First-principles data

Q: What does PBEsol give for TiCuAu (space group I4mm)?
A: The volume is 15 Å³ per atom.